DFT results

r²SCAN+rVV10//rev-vdW-DF2 run on C* on Ir(111) with 3.9 pre-adsorbed C* per nm², in-plane cell area 1.03 nm² (remark: the same calculation in rev-vdW-DF2 missed its lab check on clean surfaces; the search may have missed a lower arrangement of the layer) finished: formation energy (against CH4(g) and H2(g)) = 2.27 eV, change in adsorption energy from the clean surface (positive if weaker) = 0.87 eV
DFT (r2SCAN) run on O-site Cl dopant in low-density a-InGaZnO₄ (5.53 g/cc), parent site O, CN = 4: Ga 1.87 Å, In 2.11 Å, In 2.24 Å, In 2.42 Å, Fermi level: CBM, references: ½Cl₂, ½O₂ (remark: a learned potential made the glass; not checked against measurements; one site in one model) finished: formation energy (charge -1) = 3.66 eV
optB88-vdW//rev-vdW-DF2 run on Rh(cod)Cp adsorbed on Rh(111) precovered with 5.7 NH per nm², 1.57 nm² cell, cod: 1,5-cyclooctadiene (remark: the same calculation in rev-vdW-DF2 missed its lab check on clean surfaces) finished: formation energy (against Rh(cod)Cp(g)) = -1.24 eV
HISS run on one added water molecule (whole or as two hydroxyls) in amorphous In-Ga-Zn oxide (In:Ga:Zn = 1:3:6), at a site beside a void where it rests at charge 0 as two hydroxyls, with O bonded to Ga at 1.86 Å, Ga at 1.90 Å, and O bonded to Zn at 1.97 Å, Zn at 2.04 Å, Zn at 2.07 Å, Fermi level at the conduction band minimum, against water vapour (remark: a learned potential made the glass; not checked against measurements, and a related check on crystals missed; without dispersion; one site in one model) finished: formation energy (charge 0) = -1.53 eV